AlN(10-10), with one NH2 on each top Al and one H on each top N, recoil ejection of NH2 from the surface, kick along the outward normal to the group NH2 as a whole, which has 1 N-Al bond to the surface and whose N lies 0.77 Å below the highest atom, 0.93 nm² cell at 0 K, one trajectory after a recoil of 5.448 eV by r2SCAN molecular dynamics => F_restoring on NH2 at t = 6.89 fs 3.30 eV/Å, F_restoring on NH2 at t = 14.95 fs 2.74 eV/Å, F_restoring on NH2 at t = 25.42 fs 1.91 eV/Å, F_restoring on NH2 at t = 38.92 fs 0.68 eV/Å, F_restoring on NH2 at t = 55.42 fs 0.32 eV/Å, F_restoring on NH2 at t = 73.42 fs 0.26 eV/Å